Cs2BiF6 (No. 225), (110) surface plane, 9.9 Å thick layer; r2SCAN+SOC; average DOS within approximately ±0.2 eV of the Fermi level: 0.454 states/eV per atom
CdZn3S2Se2 (Cm); SOGGA (remark: doubtful); direction-averaged optical dielectric constant: 6.933; mean long-wavelength refractive index: 2.633
AgCu (R-3m), (11-20) surface, 4.1 Å film; r2SCAN; work function φ: 4.28 eV
HfZrBiSb (No. 164), (11-20) surface plane, 6.2 Å thick layer; PBEsol; average DOS within approximately ±0.2 eV of the Fermi level: 0.587 states/eV per atom
Fe3PtNi2 (No. 51); PBEsol; magnetization M: 1.60 μB per atom
Ag3Te (No. 221); PBEsol; average DOS within approximately ±0.2 eV of the Fermi level: 0.230 states/eV per atom; mean Fermi speed: 10.43 10⁵ m/s
Au3In, (001) film, about 10 Å thick, with Al for the outermost In; HSE06 (remark: doubtful); average DOS within approximately ±0.2 eV of the Fermi level: 0.279 states/eV per atom
Mo3WOs2Te8 (No. 1); mBEEF; hole effective mass (harmonic mean over directions): 0.511 m0